DFT results

[BEEF-vdW] Ba2CoOsO6 (space group I4/mmm), on the lattice of Sr2CoOsO6: magnetic moment = 0.42 μB/atom
[DFT-HSE06] monoclinic Mn3Pd4 (space group C2/m) (remark: not the ground state): magnetic moment = 2.03 μB/atom
[HSEsol] Co2Ga2Se5 (space group P-3m1), on the lattice of Mn2Ga2Se5: magnetic moment = 0.22 μB/atom
[rMS-RPBEl] Ti5Co4Al (space group P4/mmm): magnetic moment = 0.37 μB/atom